{"formula": "Si dangling bond (backed by two Si and one O) with added OH near the interface of HfO2 on Si(001)", "case": "d = 0.5 Å into Si, interface 1: upper Si(001)/HfO₂", "xc": "HISS", "remark": "one site in one model; the site was built around H, so may be tight; a lower structure may be missing; not checked against measurements", "energy released on binding a free OH radical (positive if bound), charge 0 throughout [eV]": 5.30, "binding energy (positive if bound) relative to a free OH radical (Fermi level at the VBM of Si) [eV]": 4.88, "binding energy (positive if bound) relative to a free OH radical (Fermi level at mid-gap of Si) [eV]": 5.30, "binding energy (positive if bound) relative to a free OH radical (Fermi level at the CBM of Si) [eV]": 5.26}